First-principles data

With PBEsol, we obtain for Zn(Si) in ZrNi2Si2 (I4/mmm, no. 139) (sublattice concentration 1/10) a substitutional energy of 1.76 eV.
With mBEEF, we obtain for Au(Nb) in Nb2AlC MAX phase (P6_3/mmc, no. 194) (sublattice concentration 1/16) (remark: doubtful: it includes the strain energy of another functional's geometry) a substitutional energy of 2.84 eV.
Calculations on Sr(Rb) in Rb2K2CdP2 (R-3m, no. 166) (sublattice concentration 1/8) with PET-OMat-S (machine-learned potential) yield a substitutional energy of -0.63 eV.
With HSE06, we obtain for Sb(Te) (next to 3 Cd and 1 Mg) in Mg3Cd3S4Te2 (P3m1, no. 156) (sublattice concentration 1/8) (remark: doubtful: it includes the strain energy of another functional's geometry) a substitutional energy of 1.70 eV.